First-principles data

HSE06 gives orthorhombic MnFe2Ge3 (space group Cmmm) a computed bandgap of 0.0 eV. HSE06 gives monoclinic Si3C2 (space group Cm) ((001) in-plane biaxial strain of +0.8%) a computed bandgap of 0.0 eV. MACE-MPA-0 (machine-learned potential) predicts that orthorhombic Rb4AuBr3 (space group Cmmm) (remark: without LO-TO splitting) has a highest-frequency Γ mode without LO–TO splitting of 91 cm-1. GW (G₀W₀@HSE06) predicts that KAuGe2 (space group P4/mmm) has a computed direct gap Eg,dir of 1.571 eV.